B3LYP-D4/C-PCM with 12 explicit outer waters predicts that [Ga(C2H6O7P2)(H2O)4]+ in aqueous media (octahedral, singlet, ligand bound by 2 phosphoryl O, protonated at alcohol O and phosphoryl O ×2; ligand, in any protonation state: 1-hydroxyethane-1,1-diphosphonate) has a mean Ga–O_phosphoryl distance of 1.968 Å, a d_avg(Ga–OH₂) of 2.016 Å, a total number of HBs donated to the outer solvating waters of 8 and a count of accepted hydrogen bonds from outer-sphere water of 4.